Calculated properties

According to DFT-PBEsol, Hf0.5Zr0.5O2 (polar orthorhombic, No. 29) doped with La on 6.25% of cation sites and H on 3.12% of anion sites (zero stress, one Hf15Zr15La2O62H2 SQS supercell, best unconstrained minimum-energy path found for switching 32 f.u.) (remark: not checked against measurements) has a switching barrier of 40.1 meV per formula unit. According to DFT (r2SCAN), an O atom (neighbours In at 2.14 Å (which has 5 O), In at 2.20 Å (6 O), In at 2.26 Å (6 O), In at 2.27 Å (5 O); 3.6 Å from the defect) at an O vacancy (charge +2; the missing O was bonded to 3 In; nearest metals In at 2.3 Å, In at 2.4 Å, In at 2.8 Å, In at 3.6 Å and In at 3.6 Å) in amorphous In-Ga-Zn-O (In:Ga:Zn = 4:1:1) (remark: such values missed their lab check; a learned potential made the glass; includes a lasting rearrangement of the glass) has a quadrupole coupling C_Q of ¹⁷O of -1.53 MHz and a field-gradient asymmetry η of 0.56. At the rev-vdW-DF2 level, SiI* on Si-terminated TaSi2(10-12) precovered with 15.7 Si*/nm² (1.53 nm² of surface per periodic cell) (remark: the surface itself rearranges; the layer rearranges into a lower form than its reference; the layer is metastable) shows a shortest bond from adsorbate Si to surface Si of 2.35 Å and a Si-I bond length within the adsorbate of 2.48 Å. According to ωB97M-V//ωB97X-D3(BJ), gaseous Mn(NH2)(CO)3 (name: amidotricarbonylmanganese) has a change in the anion's energy on relaxing from the neutral's geometry of -0.32 eV. According to HSE06 ΔSCF on r2SCAN geometries, a Be_Ga-As_Ga pair in zinc-blende GaAs in F-43m (charge -1, atom: Be with 4 As at 2.29 Å, part of the defect) (remark: such values missed their lab check, which had only other elements; one k-point can split like atoms by about 0.3 eV) has a core-level Be 1s binding-energy shift (relative to Be on Ga's site at charge -1) of 0.02 eV. At the DD-PBE0 on HSE06 geometries level, the Re_Si defect in β-Si3N4 (charge +1, spin 1, about Cs symmetry, nucleus: Re with 4 N at 1.85 to 1.94 Å, part of the defect and with the most spin) (remark: transition-metal guests' couplings missed their lab check; the orbital term is left out, and may be large) shows an axial ¹⁸⁷Re hyperfine coupling b (A∥ = a + 2b) of 72.3 MHz. According to harmonic transition-state theory on rev-vdW-DF2, the reaction Ti(CH3CH(CH3)O)2* + H* → Ti(CH3CH(CH3)O)* + CH3CH(CH3)OH* on Si/Ti-terminated C54-TiSi2(131) (axes a < b < c) (remark: this method missed its lab check on barriers; no saddle was found on the path) has a log10 of the forward rate constant in s⁻¹ (200 °C, per site at unit coverages) of -10.6, a log10 of the forward rate constant in s⁻¹ (300 °C, per site at unit coverages) of -6.3, a log10 of the forward rate constant in s⁻¹ (400 °C, per site at unit coverages) of -3.2 and a log10 of the backward rate constant in s⁻¹ (300 °C, per site at unit coverages) of 9.2. According to DFT-PBEsol, a 2-atom Co cluster on bare rutile TiO2(110) (lowest form found, unreacted with the surface) (remark: the same calculation in r2SCAN+rVV10 missed its lab check; an atom lies within the surface; the lowest form lies wholly beneath the top layer; depends on the slab's thickness) has a binding energy per atom against isolated adatoms (positive if bound) of -0.13 eV, an energy to detach one atom as an isolated adatom of -0.26 eV, an energy per atom relative to the bulk metal of 1.88 eV and a binding energy per atom against free atoms (positive if bound) of 3.94 eV.